GaN(10-10) with one OH on each top Ga and one H on each top N, after 4.1 OH per nm² are replaced by Br, in-plane supercell area: 0.99 nm2 by r2SCAN+rVV10 (remark: from a provisional projection) -> initial-state average ICOHP of the back bonds to N left unbroken, for surface Ga that gains 1 added Br neighbors -5.52 eV, ⟨ICOHP⟩ of intact Ga–N backbonds, after modification, surface Ga with 1 added Br -5.47 eV
initially bare ZrN(100), after adsorbing 19.1 Cl per nm², 0.84 nm² cell by r2SCAN+rVV10 (remark: a rebuilt layer, which a real surface needn't reach; from a provisional projection; its electronic state is in doubt; the slab may be too thin) -> initial-state average ICOHP of the back bonds to N left unbroken, for surface Zr that gains 1 added Cl neighbors -3.29 eV, ⟨ICOHP⟩ of intact Zr–N backbonds, after modification, surface Zr with 1 added Cl -3.53 eV